Calculated properties

DFT-PBE predicts that chalcopyrite ZnSiAs2 (I-42d) (remark: of the electrons alone, at long wavelengths) has a refractive index (RI) of 3.63 and a n_max − n_min of 0.0537. In experiments on it, the refractive index is 3.19 (chalcopyrite, at 10600 nm).